First-principles data

Calculations on MgZn3Te4 (P-43m) with DFT-PBEsol (remark: doubtful: it includes the strain energy of another functional's geometry) yield an energy of mixing from MgTe and ZnTe in the F-43m structure of 16.37 meV/atom.
Calculations on tetragonal MgZnTe2 (P-4m2) with DFT-PBEsol (remark: doubtful: it includes the strain energy of another functional's geometry) yield an energy of mixing from MgTe and ZnTe in the F-43m structure of 19.79 meV/atom.
With PET-OMat-S (machine-learned potential), we obtain for Mg3ZnTe4 (P-43m) an energy of mixing from MgTe and ZnTe in the F-43m structure of 10.59 meV/atom.